Q: What does rev-vdW-DF2 give for a supported Ta_2 cluster on a single layer of MoS2 (unreacted with the surface) (remark: the same calculation in r2SCAN+rVV10 missed its lab check; a much lower form may have been missed; rests on an intact structure that is metastable against reacting with the surface; the heaped form may be barely stable, or a saddle)?
A: The energy of the heaped or upright form less the flat-lying form is 1.32 eV.

Task: estimate the r2SCAN with half a core hole result for an O atom (neighbours Zn at 1.87 Å (which has 4 O), Ga at 1.90 Å (5 O), In at 2.12 Å (6 O)) in amorphous InGaZnO4 (cooled at 3 K/ps) (defect-free, quenched sample 3, 1 eV broadening, energy scale calibrated to ZnO's measured peak) (remark: not checked against measurements; a learned potential made the glass).
Answer: O K-edge XANES peak height (absolute cross section, peak 1 of 4) 1.13 Mb, O K-edge absorption cross section at the 2nd of 4 peaks 0.85 Mb, O K-edge XANES peak cross-section (peak 3 of 4) 0.65 Mb and O K-edge NEXAFS peak height (absolute cross section, 4th of 4 peaks) 0.58 Mb

Task: estimate the PBE0-D3(BJ)//ωB97X-D3(BJ) result for the gas-phase dissociative electron attachment e⁻ + SiMe2I → SiMeI + CH3⁻ (remark: not checked against measurements).
Answer: thermochemical threshold Eth(0 K) 2.62 eV

Q: What does CCSD(T)//PBE0-D3(BJ) give for the gas-phase reaction HfCp2(OH)2 → HfCp2(OH) + OH (remark: not checked against measurements)?
A: The reaction enthalpy for bond cleavage at 298 K is 473.8 kJ/mol.

Q: What does DD-PBE0 on HSE06 geometries give for H_i-Fe_i in silicon-I (charge 0, spin 3/2, about Cs symmetry, nucleus: Si with 4 Si at 2.34 to 2.42 Å and 1 Fe at 2.49 Å, 2.49 Å from the atom with the most spin)?
A: The atomic spin population (Voronoi partitioning) is 0.043 electrons.

Task: estimate the LAK ΔSCF on r2SCAN geometries result for an O atom (neighbours Ga at 1.83 Å (which has 4 O), Zn at 1.95 Å (4 O), Zn at 1.97 Å (4 O); 2.98 Å from the defect) at an O vacancy holding one H (charge -1; as H on metal; the missing O was bonded to 1 In, 1 Ga and 1 Zn; nearest metals Ga at 1.7 Å, In at 2.1 Å, Zn at 2.5 Å, Ga at 2.9 Å and Ga at 3.1 Å) in amorphous oxide with a metal composition of In:Ga:Zn = 1:2:1 (remark: not checked against measurements; a learned potential made the glass; it may ionize in a larger cell; metals trap two of the electrons, and in HSE06 such forms are almost never as stable as charge +1; without the cell's charged background, about 0.2 eV higher per unit of positive charge).
Answer: O 1s BE shift vs. mean O BE of the defect-free film 0.08 eV

Task: estimate the rev-vdW-DF2//r2SCAN+rVV10 result for the reaction Hf(NEtMe)4 → C12H31HfN4* + H* (by C-H scission; Hf(NEtMe)4 = tetrakis(ethylmethylamido)hafnium) at a full inhibitor layer of pyridine (bound by pyridine → C5H4N* + ½ H2; 4.7 per nm²) on clean (111) surface of copper (in-plane cell area 1.48 nm²) (remark: not checked against measurements; a higher saddle may lie on the way; the inhibitors move aside, over an unknown barrier).
Answer: TS energy relative to separated reactants 2.24 eV, transition-state energy relative to the adsorbed state 2.88 eV and ΔETS, inhibited minus uninhibited surface, each at its best site 3.00 eV

Task: estimate the ωB97X-D3(BJ) result for the transition state of the gas-phase ligand exchange Pt(MeCp)(CH3)3 + AlCl3 → Pt(CH3)3Cl + Al(MeCp)Cl2 (step 1 of 2 on the singlet surface).
Answer: absolute value of the imaginary frequency 77 cm-1 and q_Hirshfeld (first reactant fragment) 0.38 e

Task: estimate the PBEsol + Boltzmann transport with a constant mean free path result for Zr3Al2 (P42/mnm, #136) (crystal structure from r2SCAN) (remark: the same calculation in r2SCAN missed its lab check; so anisotropic that a polycrystal's value can lie far from the mean).
Answer: apparent Hall density at T = 295 K based on the magnitude of the average RH 3.73 ×10²² cm⁻³ and Hall mobility per nanometre of carrier mean free path (T = 295 K) 0.964 cm²/(V s)

Task: estimate the r2SCAN+rVV10 result for the etch step (*O)2Si(OH)2 + HF(g) → (*O)SiF(OH)2 + *OH (HF breaking the Si-O back bond; once the site has reacted with 1 H2O) on OH-functionalized amorphous SiO2 at 4.1 OH/nm² (scission of the 1.63 Å bond at the Si with starting Si-O bonds of 1.61, 1.63, 1.63 and 1.63 Å, in-plane cell area 1.45 nm²) (remark: one patch of a glass that a learned potential made; one site of one small amorphous model; the surface is metastable, as it has a lower form).
Answer: zero-point energy correction to the barrier relative to the adsorbed reactant -0.03 eV, vibrational zero-point correction to the saddle-point energy relative to the infinitely separated reactants 0.05 eV, change in zero-point energy upon adsorption, before reaction 0.08 eV and ΔE_ZPE for forming the product from the separated reactants 0.07 eV

Task: estimate the r2SCAN result for a Co_Al center in Al3Ti (titanium trialuminide) (I4/mmm, #139) (Al 2b site, D0_22 structure) (remark: not checked against measurements).
Answer: ΔEf relative to the most stable Co site (Al-rich limit set by E_f = 0 for a native defect) 2.02 eV, ΔEf relative to the most stable Co site (Ti-rich limit set by E_f = 0 for a native defect) 0.21 eV and formation energy relative to the most stable Co site, at the midpoint of the chemical potential range 0.69 eV

Q: What does LAK on r2SCAN geometries give for a Ga atom (bonded to 4 O; 2.35 Å from the defect) at interstitial H (charge -1; as a hydroxyl; nearest metals Ga at 2.3 Å, In at 2.4 Å, In at 2.6 Å, Zn at 2.7 Å and In at 2.7 Å) in amorphous oxide with a metal composition of In:Ga:Zn = 4:1:1 (remark: such values missed their lab check; a learned potential made the glass; metals trap two of the electrons, and in HSE06 such forms are almost never as stable as charge +1)?
A: The ⁷¹Ga C_Q is -21.6 MHz.